Crystal  Case  Theory  Remark  Result
N vacancy plus F close to the interface between Si$_{3}$N$_{4}$ and a polar face of GaN  Si$_{3}$N$_{4}$/GaN interface #1 (Ga-polar, (0001)), 3.4 Å on the amorphous Si$_{3}$N$_{4}$ side  HSE06 hybrid DFT  one site in one model; this method missed its lab check  +2/0 CTL relative to the GaN VBM 2.06 eV
N vacancy plus H close to the interface between Al$_{2}$SiO$_{5}$ and the (0001) face of GaN  at a depth of 0.8 Å in GaN, measured from interface 2 between its N face (000$\bar{1}$) and Al$_{2}$SiO$_{5}$  TASK  one site in one model; a metastable level in HSE06; the passivant doesn't stay bonded at the defect; includes a wider rearrangement of the stack; its depth differs with its charge; the same calculation in HSE06 missed its lab check  +2/+1 CTL relative to the GaN VBM 2.39 eV
O interstitial near SiO$_{2}$ on both polar faces of GaN  0.8 Å into the amorphous SiO2 from interface 1, the Ga face, (0001), of GaN against SiO2, bonded to 2 Ga + 1 Si at charge +1, bonded to 1 Ga + 1 Si at charge -2  TASK  one site in one model; a metastable level in HSE06; the defect moves or rebonds away from this site; the same calculation in HSE06 missed its lab check  0/-1 CTL relative to the GaN VBM 1.13 eV; -1/-2 CTL relative to the GaN VBM 1.42 eV
near-interface H interstitial at coherently strained Al$_{0.5}$Ga$_{0.5}$N on GaN(0001)  6.3 Å into Al$_{0.5}$Ga$_{0.5}$N from interface 1, Ga-face (0001) GaN against Al$_{0.5}$Ga$_{0.5}$N, bonded to 1 Ga + 1 N at charge +1 and to 2 Al + 1 Ga at charge -1  TASK  one site in one model; a metastable level in HSE06; the H stays a proton, with its electrons on the stack's own atoms; its depth differs with its charge; the same calculation in HSE06 missed its lab check  0/-1 CTL relative to the GaN VBM 1.24 eV
H interstitial near where HfO$_{2}$ meets the (0001) face of GaN  N-face (000$\bar{1}$) GaN/amorphous HfO$_{2}$ interface 2, 4.6 Å on the a-HfO$_{2}$ side, bonded to 1 O in charge state +1, to 3 Hf in charge state -1  HISS  one site in one model; a metastable level in HSE06; the H stays a proton, with its electrons on the stack's own atoms; the same calculation in HSE06 missed its lab check  0/-1 CTL relative to the GaN VBM 1.87 eV
C on Ga's site with added H near the interface of Al2O3 on GaN(0001)  5.9 Å into the GaN from interface 1, the Ga face, (0001), of GaN against Al2O3  HISS  one site in one model; a metastable level in HSE06; the passivant doesn't stay bonded at the defect; the same calculation in HSE06 missed its lab check  +2/+1 CTL relative to the GaN VBM 2.60 eV; +1/0 CTL relative to the GaN VBM 2.55 eV